{"formula": "bcc Fe", "sg": "Im-3m", "case": "(110) surface, 16.0 Å film", "observed": "work function = 5.05 eV (bcc, single crystal, (110) face)", "xc": "optB88-vdW", "vacuum work function [eV]": 4.70}
{"formula": "Ga3Al2As5", "sg": "Cm", "case": "(010) surface, 8.1 Å film", "observed": "Al0.40Ga0.60As (alloy, F-43m): band gap = 1.92 eV (film, 296 K, band-edge photoluminescence peak energy, composition by AES)", "xc": "HSE06@PBE", "computed electronic band gap [eV]": 1.70}